DFT results

| Crystal | Symmetry | System | Method | H adsorption energy (HSE06+D4) [eV] | Energy of adsorption of CH3 from the D4-corrected HSE06 hybrid functional [eV] | Hydrogen adsorption energy minus CH3 adsorption energy from HSE06 with the D4 dispersion correction [eV] |
|---|---|---|---|---|---|---|
| Ni4CuGa3 | Im-3m | (110) face | the study of adsorption in HSE06+D4 (starting from r²SCAN's structures) | -0.72 | 0.44 | -1.15 |